First-principles data

compound & space group & system & functional & remark & net spin moment of the cell [μB] & largest spin moment on one atom [μB] \\
\hline
rhombohedral HgCd$_6$Te$_7$ & R3m & neutral antisite Cd on the Te sublattice (site 2 of 7), cell size N$_{atoms}$ = 42 & rMS-RPBEl & - & 0.000 & 0.000 \\
scheelite-type ZrSiO$_4$ & - & substitutional Re on the Zr site, 1 out of 8 & DFT (r2SCAN) & - & 1 & 0.635 \\
Ba3Ti2MnO9 & P-3m1 & neutral O vacancy (next to 1 Mn and 1 Ti), 30-atom cell & DFT (PBEsol) & - & 8 & 3.133 \\
YGaF6 & Fm-3m & neutral Y vacancy, 32-atom cell & vdW-DF2 & - & 3 & 0.411 \\
rhombohedral WSn$_3$Cd$_3$O$_{12}$ & R3 & neutral Cd vacancy, cell size N$_{atoms}$ = 38 & DFT (PBEsol) & - & 2 & 0.280 \\
MgCd2Te3 & P21 & neutral Cd vacancy (site 1 of 2), 24-atom cell & DFT-LDA & doubtful: the moment doesn't fit the electron count, so bands are partly filled on this k-mesh & 0.768 & 0.206 \\
Zn5S2Se3 & Cm & Ga substituting for Zn (site 3 of 3), 1 in 15 & DFT-LDA & doubtful: the moment doesn't fit the electron count, so bands are partly filled on this k-mesh & 0.555 & 0.194 \\
monoclinic BaH$_2$Sn$_2$O$_4$ & P2$_1$/m & substitutional La on the Ba site, 1 out of 4 & DFT (r2SCAN) & - & 1 & 0.027 \\
rhombohedral La$_3$SeO$_3$ & R-3 & neutral La self-interstitial, cell size N$_{atoms}$ = 28 & r2SCAN+D4 & doubtful: the moment doesn't fit the electron count, so bands are partly filled on this k-mesh & 0.876 & 0.129 \\
CuCrS2 & R3m & neutral Cr interstitial, 28-atom cell & WC & doubtful: the moment doesn't fit the electron count, so bands are partly filled on this k-mesh & 23.64 & 3.230 \\
tetragonal Ba$_2$Ca$_2$PBiO & I4mm & neutral Ba vacancy (14-fold site), cell size N$_{atoms}$ = 35 & DFT (PBEsol) & doubtful: the moment doesn't fit the electron count, so bands are partly filled on this k-mesh & 0.522 & 0.101 \\
tetragonal AlFe$_2$Mn & I4/mmm & substitutional W on the Fe site, 1 out of 16 & DFT (r2SCAN) & doubtful: the moment doesn't fit the electron count, so bands are partly filled on this k-mesh & 15.76 & 3.243 \\